[rev-vdW-DF2] Co(0001) with adsorbed SF4 and no other surface species or termination layer, coverage 1.19 per nm², intact (remark: at best metastable, as a reacted form is lower in r2SCAN+rVV10): d_min(S_ads-Co_surf) = 2.25 Å